DFT results

hexagonal U-Pt-Al compound UPtAl in No. 189 by DFT-r2SCAN => calculated density 12.80 g cm⁻³, energy above the convex hull of competing phases -87 meV/atom, energy of cohesion 5.79 eV atom⁻¹, density of states at the Fermi energy 0.57 per eV per atom
RbBaGdH6 in P-6 by DFT-r2SCAN => calculated density 4.52 g cm⁻³, energy above the convex hull of competing phases 17 meV/atom, energy of cohesion 2.86 eV atom⁻¹
orthorhombic La-Ru-Cu-Ag compound La<sub>12</sub>Ru<sub>2</sub>Cu<sub>2</sub>Ag<sub>3</sub> in No. 71 by DFT-r2SCAN => calculated density 6.86 g cm⁻³, energy above the convex hull of competing phases 51 meV/atom, energy of cohesion 4.20 eV atom⁻¹, density of states at the Fermi energy 0.78 per eV per atom
hexagonal potassium magnesium arsenide KMgAs in No. 194 by DFT-PBE => calculated density 2.53 g cm⁻³, energy of cohesion 2.34 eV atom⁻¹
orthorhombic manganese aluminum silicide MnAlSi in No. 43, spin polarisation off by DFT-r2SCAN => calculated density 5.11 g cm⁻³, energy of cohesion 4.06 eV atom⁻¹
SrRu4O8 in I4/m by DFT-r2SCAN => calculated density 7.32 g cm⁻³, energy of cohesion 5.26 eV atom⁻¹, density of states at the Fermi energy 0.393 per eV per atom
LiScZrO4 in P21 by DFT-r2SCAN => calculated density 4.12 g cm⁻³, energy above the convex hull of competing phases 39 meV/atom, energy of cohesion 6.66 eV atom⁻¹
hexagonal potassium tin arsenide KSnAs in No. 186 by DFT-r2SCAN => calculated density 4.07 g cm⁻³, energy above the convex hull of competing phases -37 meV/atom, energy of cohesion 2.81 eV atom⁻¹